First-principles data

Ga4InCuTe8 in P-42m by r2SCAN+rVV10 → band gap pressure coefficient 17.6 meV/GPa, computed slope of E_g versus the natural logarithm of volume -0.66 eV, bulk modulus under hydrostatic loading 37.5 GPa
La2SiBC in P21/m by r²SCAN → bulk resistivity times mean free path along the axis where the product is largest 43.4 ×10⁻¹⁶ Ω m²
Ba6Pt2P in C2/m by r2SCAN+rVV10 → ΔH_f -0.8 eV atom⁻¹
Rh2PdCu9 in P4/mmm by r²SCAN → Im ε_inter at ħω = 0.5 eV 67, Im ε_inter at ħω = 0.75 eV 42, Im ε_inter at ħω = 1 eV 31, Im ε_inter at ħω = 1.25 eV 26, Im ε_inter at ħω = 1.5 eV 23, Im ε_inter at ħω = 2 eV 18
Pt3AgZn2 in P4/mmm by r²SCAN → Fermi-level density of states g(E_F) in the presence of SOC 0.28 per eV per atom
Al3Ni12Sb in P4/mmm by r²SCAN → number of electrons in occupied 3d states per Ni atom 8.9, DOS-weighted average of E − E_F over occupied Ni 3d states -2.06 eV, number of electrons in occupied 3p states per Al atom 2.4, DOS-weighted average of E − E_F over occupied Al 3p states -4.34 eV, number of electrons in occupied 5s states per Sb atom 1.6, DOS-weighted average of E − E_F over occupied Sb 5s states -10.93 eV
LaZnBiO in P4/nmm by r²SCAN → ΔH_f -1.8 eV atom⁻¹
Y2MnCu3Ga4 in P-4m2 by r²SCAN → d ln M/d ln V 0.50, bulk modulus under hydrostatic loading 96.9 GPa
MgCu3Rb2F12 in R-3m by r²SCAN → magnetic polarization J 0.070 T, spin polarization ratio at the Fermi level 50 %
NbYbLa2O6 in P21/c by r²SCAN → μ_La 0.03 Bohr magnetons, μ_Yb -0.11 Bohr magnetons, μ_Nb 0.46 Bohr magnetons
PdTiZr2 in P4/mmm by r²SCAN → number of electrons in occupied 4d states per Zr atom 3.1, DOS-weighted average of E − E_F over occupied Zr 4d states -1.77 eV, number of electrons in occupied 3d states per Ti atom 2.9, DOS-weighted average of E − E_F over occupied Ti 3d states -1.11 eV, number of electrons in occupied 4d states per Pd atom 9.2, DOS-weighted average of E − E_F over occupied Pd 4d states -3.87 eV
ScGa2MoO6 in C2/c by r2SCAN+U → incompressibility 170 GPa
thortveitite-type Ca2As2O7 in C2/m by r2SCAN shifted to the HSE06 gap → n(589 nm) at 18° from c 1.69, n(589 nm) at 30° from the a axis 1.70, real part of the refractive index for E ∥ b at 589 nm 1.71
Li2ZnGeSe4 in Pc by r2SCAN shifted to the HSE06 gap → RI (λ = 589 nm, ⊥ ab plane) 2.45, real part of the refractive index for E ∥ a at 589 nm 2.49, real part of the refractive index for E ∥ b at 589 nm 2.50
Ga5As2PS3 in Pmm2 by r²SCAN → d_NN(Ga–S) 2.21 angstrom, d_NN(Ga–P) 2.36 angstrom, d_NN(Ga–As) 2.41 angstrom
Sb5O10P in P212121 by r²SCAN → energy spacing of the two uppermost valence bands 0.00 eV
Sc3PdGa in Cmcm by r²SCAN → ΔH_f -0.6 eV atom⁻¹
CaSr9Ba2 in P4/mmm by r²SCAN → d ln M/d ln V -0.87, bulk modulus under hydrostatic loading 11.2 GPa
RuGdSr2O6 in I4/m by r2SCAN shifted to the HSE06 gap → computed blueshift of the absorption onset from the bandgap 0.70 eV, direct optical absorption onset E_onset at 10 μm⁻¹ 3.09 eV, α_dir(589 nm) 0.00 per μm, ideal solar cell efficiency for a 0.5 μm thick absorber with direct absorption only 5.4 %
Sc6CP2 in P21/c by r²SCAN → avg. Bader charge (Sc) 1.17 e, avg. Bader charge (C) -2.38 e, avg. Bader charge (P) -2.32 e
Al11MnLaO19 in P63mc by r2SCAN+U → B/G 1.83, longitudinal wave velocity 9.03 km s⁻¹, transverse sound velocity 5.08 km s⁻¹, average elastic wave velocity v_m 5.65 km s⁻¹, Debye temperature θ_D 796 K, amorphous limit of the lattice thermal conductivity 2.4 W/m·K
Al6Rh in Cmcm by r²SCAN → V_zz(Rh) 2.83 ×10²¹ V/m², EFG asymmetry parameter η at the Rh site 0.65
CuLa4Te3 in Cmmm by r2SCAN+rVV10 → spin contribution to the total magnetic moment with SOC 0.64 μB per formula unit
Sn2InMg2 in Cmmm, 119Sn Mössbauer spectrum by r²SCAN → Sn IS vs. CaSnO3 or SnO2 2.37 mm/s, Sn quadrupole splitting 0.66 mm/s, V_zz(Sn) -7.37 ×10²¹ V/m², EFG asymmetry parameter η at the Sn site 0.70
VPtGe in P21/m by r²SCAN → elastic shear modulus 70.7 GPa, tensile modulus 186 GPa, Poisson's ratio (μ) 0.32, D_calc 11.9 g/cm³, bulk modulus under hydrostatic loading 167 GPa, universal anisotropy 1.0
CoLa6Ge2S14 in P3 by r²SCAN → spin splitting between the valence band edges 0.03 eV, CBM offset between the two spin channels 0.81 eV
Cu2RbI3 in Pnma by r2SCAN+rVV10 → density of states effective mass for electrons 0.29 m_0, conduction-band effective DOS at 300 K 3.9e+18 cm⁻³, E_CB2 − E_CB1 0.39 eV, hole effective mass 7.6 m_0, m_dh* 11 m_0, effective density of states for holes at T = 300 K 9.3e+20 cm⁻³
MoZrSc2O8 in Cmmm by r²SCAN → avg. Bader charge (Sc) 2.14 e, avg. Bader charge (Zr) 2.70 e, avg. Bader charge (Mo) 2.92 e, avg. Bader charge (O) -1.24 e
Tl3La2BiSe6 in C2/m by r2SCAN+rVV10 → V_zz(La) 3.69 ×10²¹ V/m², EFG asymmetry parameter η at the La site 0.13, modulus of the lanthanum nuclear quadrupole coupling e²Qq/h 18.4 MHz, highest-frequency La NQR line 3.93 MHz, V_zz(Bi) -7.81 ×10²¹ V/m², EFG asymmetry parameter η at the Bi site 0.27
Pt5NiNb in P4/mmm by r²SCAN → μ_Nb -0.05 Bohr magnetons, μ_Ni 1.00 Bohr magnetons
Ti5Ga2Si2 in Cmce by r²SCAN → Ti 3d PDOS at E_F (states/eV/Ti atom) 1.08, Ga 4s PDOS at E_F (states/eV/Ga atom) 0.024, Ga 4p PDOS at E_F (states/eV/Ga atom) 0.21, Si 3p PDOS at E_F (states/eV/Si atom) 0.061
GaNi6Si in P4/mmm by r²SCAN → V_zz(Ga) 0.67 ×10²¹ V/m², EFG asymmetry parameter η at the Ga site 0.00, modulus of the gallium nuclear quadrupole coupling e²Qq/h 2.78 MHz, highest-frequency Ga NQR line 1.39 MHz, V_zz(Si) -0.31 ×10²¹ V/m², EFG asymmetry parameter η at the Si site 0.00